{"compound": "Si(100)-(2×1), with one H on each dimer atom", "system": "band of the antisymmetric stretch of H bonded to two B (the higher in wavenumber of 2 such; one mode per cell) at the reacting site after the step Si-H* + B2H6 → Si-B2H5* + H2, 1.2 nm² cell", "method": "GGA-PBEsol", "remark": "the product may have lower forms", "ω_harm [cm-1]": 1806}
{"compound": "gallium zinc oxide (amorphous, 5 Ga per 1 Zn)", "system": "O atom (bonded to 3 Ga; 3.04 Å from the defect) at interstitial H (charge -1; as a hydroxyl; nearest metals Zn at 2.5 Å, Ga at 2.5 Å, Ga at 2.5 Å, Ga at 2.6 Å and Ga at 2.8 Å)", "method": "r2SCAN meta-GGA", "remark": "not checked against measurements; a learned potential made the glass; metals trap two of the electrons; includes a lasting rearrangement of the glass; without the cell's charged background, about 0.2 eV higher per unit of positive charge; with the core hole its sign may differ", "O 1s BE shift (initial state only) vs. mean O BE of the defect-free film [eV]": -0.40, "O 1s BE shift (initial state only, same atom, defective minus pristine) [eV]": -0.09}
{"compound": "m-HfO2", "system": "carbon-lanthanum pair (C_O–La_Hf), charge 0, spin 1/2, on the O site with 4 Hf at a mean 2.20 Å, about C1 symmetry, nucleus: O with 1 C at 1.40 Å and 3 Hf at 2.21 to 2.38 Å, 1.4 Å from the atom with the most spin", "method": "HSE06 hybrid DFT", "Np↑ − Np↓ in the atom's PAW sphere [electrons]": 0.149}
{"compound": "4H-SiC", "system": "iridium interstitial defect (Ir_i), 4H polytype, charge 0, spin 1/2, about C1 symmetry, nucleus: C with 3 Si at 1.77 to 2.08 Å and 1 Ir at 1.93 Å, with the most spin", "method": "r²SCAN on HSE06 geometries", "remark": "in a test radical the isotropic part was over 25% off the all-electron value", "A_iso(¹³C) [MHz]": 72.9, "dipolar ¹³C hyperfine coupling constant T (A∥ = a_iso + 2T) [MHz]": 34.8}
{"compound": "gaseous GeO(OH)2", "system": "name: dihydroxooxogermanium", "method": "binary-encounter-Bethe (BEB) theory on G0W0 levels//ωB97X-D3(BJ)", "remark": "this method missed its lab check", "peak electron-impact total ionization cross section (TICS) [Å²]": 8.50}
{"compound": "VN", "space_group": "Fm-3m", "system": "in tension along [110], other stresses relaxed", "method": "RPBE", "remark": "in r2SCAN the structure is unstable, or nearly so, even before it's strained", "true stress σ at a tensile strain of 45% [GPa]": 46.5}
{"compound": "non-crystalline Al3O3N", "system": "reaction Al-N + NH3 → Al-NH2 + H-N of one molecule with one Al-N bond, at one 1.92 Å bond picked as typical, with the attacked Al bonded to 2 O and 2 N, and the leaving N to 4 Al at angles of 100°, 101° and 113° to the bond", "method": "r²SCAN+rVV10", "remark": "barely checked against measurements; a learned potential made the glass; other bonds change too; probably about 0.2 eV too low, to judge by coupled cluster on molecules; the search is unsure in glasses with a metal; includes the molecule's move from another atom, where it may react more easily", "energy barrier relative to the most stable pre-reaction complex at the bond [eV]": 1.95}
{"compound": "amorphous Al2O3 on amorphous SiO2", "system": "O atom (bonded to 1 Si at 1.68 Å and 2 Al at 1.89 to 1.97 Å; 2.3 Å from the defect's centre; 0.6 Å into the amorphous SiO2 from the interface) at an O vacancy with added H (charge -1; 1.4 Å into the amorphous Al2O3 from the interface) in a stack", "method": "HSE06 ΔSCF", "remark": "atoms' shifts narrowly missed their lab check; one small model of the interface; includes a wider rearrangement of the stack", "O 1s core-level shift (CLS) referenced to the same atom in the defect-free cell [eV]": 1.40}
{"compound": "F-43m phase of BP with Si-for-P substitution at 6.25% of the P positions (doping level 2.7×10²¹ cm⁻³)", "system": "periodic array of neutral dopants, at the undoped r2SCAN lattice, no spin-orbit coupling", "method": "LAK on r²SCAN geometries", "remark": "not checked against measurements", "ratio of doped to pristine band group velocity at the Fermi level, with supercell folding corrected for": 0.97, "unfolded spectral weight at the Fermi level [%]": 81, "Si-derived fraction of the band at the Fermi level EF [%]": 7.7, "projected weight of the undoped band on the atom to be replaced, at the Fermi surface [%]": 3.6}
{"compound": "Ni3Al", "space_group": "Pm-3m", "system": "L12 structure, in shear on (111) along [-1-12], other stresses relaxed", "method": "GGA-PBEsol", "remark": "past the first instability in PBEsol", "d(Ni–Al) of the most stretched bond at shear strain γ = 17.5% [Å]": 2.638, "d(Ni–Al) of the most stretched bond at shear strain γ = 21% [Å]": 2.683, "d(Ni–Al) of the most stretched bond at shear strain γ = 24.5% [Å]": 2.732, "d(Ni–Al) of the most stretched bond at shear strain γ = 28% [Å]": 2.784, "d(Ni–Al) of the most stretched bond at shear strain γ = 31.5% [Å]": 2.839, "d(Ni–Al) of the most stretched bond at shear strain γ = 35% [Å]": 2.894}
{"compound": "zinc-blende GaAs", "space_group": "F-43m", "system": "S on As's site next to a vacancy of Ga, net spin 1 μB at charge -1 and 0 μB at charge -2", "method": "HISS", "remark": "the carrier changes its orbital on the way; from an extrapolated curve; such barriers missed their lab check, and real ones can be far lower", "classical electron-capture energy barrier from the crossing of the configuration-coordinate curves, initial charge -1 [eV]": 0.27}
{"compound": "bare rutile GeO2(110)", "system": "ordered monolayer of the carboxylic acid C9H18O2 (R-COOH → RCOO* + H*, R = octyl, H* on a surface anion)", "method": "BEEF-vdW on rev-vdW-DF2 geometries", "remark": "not checked against measurements; sensitive to the slab's thickness; a small difference, which magnifies errors", "differential reaction energy per molecule from 2.80 to 3.74 molecules/nm² (negative = favorable) [eV]": -2.0}